| crystal | symmetry | theory | average volume per atom [Å^3/atom] |
|---|---|---|---|
| Ca3Ni4As4 | P-6m2 | r2SCAN | 20.8 |